ScAg2 in I4/mmm by r2SCAN → mean interband ε2 from 800 to 2500 nm 15
Zr4GeC3 in P63/mmc by r2SCAN → mean interband ε2 from 800 to 2500 nm 23
LiCaAlSi2 in I-4m2 by r2SCAN → mean interband ε2 from 800 to 2500 nm 10
HfZr2IrAu2In3 in Amm2 by r2SCAN → mean interband ε2 from 800 to 2500 nm 30
Zr12AgAl3 in P4/mmm by r2SCAN → mean interband ε2 from 800 to 2500 nm 52
BiSc6Te5 in C2/m by r²SCAN+rVV10 → mean interband ε2 from 800 to 2500 nm 5.9
LaAuZnGe2 in I-4m2 by r2SCAN → mean interband ε2 from 800 to 2500 nm 31
BaMgInGe2 in I-4m2 by r2SCAN → mean interband ε2 from 800 to 2500 nm 15